[DFT (LDA)] C10H9BrClNO2 [P21], at 4 GPa (remark: doubtful): harmonic average of the effective mass of holes over crystal directions = 3.089 m_0
[WC] TiSi [Cmmm]: density of states within about 0.2 eV of the Fermi energy = 0.550 states/eV per atom, average electron speed at the Fermi level = 4.267 10⁵ m/s